Al4Co8NbTa3 (space group Pm-3m) by MACE-MPA-0 (machine-learned potential) -> polycrystalline shear wave velocity 2.677 km/s, Debye temperature derived from elastic moduli 382.5 K
Ag6RbCsTe2S2 (space group Cm) by r2SCAN -> polycrystalline shear wave velocity 1.218 km/s, Debye temperature derived from elastic moduli 124.3 K
La2Ir2Ga3 (space group C2/m) by PBEsol -> polycrystalline shear wave velocity 1.952 km/s, Debye temperature derived from elastic moduli 240.3 K
Sn2OFBr (space group Cmme) by PBEsol -> polycrystalline shear wave velocity 1.716 km/s, Debye temperature derived from elastic moduli 211.8 K
VFe2Sn2Pb (space group Cmmm) by PET-OMat-S (machine-learned potential) -> polycrystalline shear wave velocity 2.632 km/s, Debye temperature derived from elastic moduli 323.9 K
Al2InAs2Sb (space group I-4m2) by PBEsol -> polycrystalline shear wave velocity 2.611 km/s, Debye temperature derived from elastic moduli 290.1 K
Cs4Se2TeS3 (space group P1) by MACE-MPA-0 (machine-learned potential) -> polycrystalline shear wave velocity 1.144 km/s, Debye temperature derived from elastic moduli 111.2 K
Ni2TiHfSiGe (space group Cm) by SevenNet-l3i5 (machine-learned potential) -> polycrystalline shear wave velocity 2.375 km/s, Debye temperature derived from elastic moduli 319.2 K